Crystal  Space group  System  Functional  Calculated smallest valence-to-conduction band gap at the same k-point [eV]
Ag2Br2Cl2Hg  C2, monoclinic  +1.12% shear strain between [001] and [010]  GW (G0W0 from r2SCAN)  2.954
C3Si  Pmma, orthorhombic  -  DFT-r2SCAN  0.974
Pb2SeSnTe2  Imm2, orthorhombic  -  DD-r2SCANH  0.540
Al6GaP7  R3m, rhombohedral  -  GW (G0W0 from PBE)  3.052